{"formula": "low quartz (silicon(IV) oxide)", "case": "substitutional C impurity at the O site next to Cu at an interstitial site", "xc": "HSE06", "remark": "the host may rearrange around C_O–Cu_i(-3); C_O–Cu_i(-3) may not be converged; shallow levels aren't counted", "most negative thermodynamically stable charge state [e]": -3}
{"formula": "monoclinic hafnium(IV) oxide", "sg": "P2₁/c", "case": "substitutional Sr impurity at the Hf site next to a substitutional Zr impurity at the Hf site", "xc": "HSE06", "remark": "shallow levels aren't counted", "most negative thermodynamically stable charge state [e]": -2}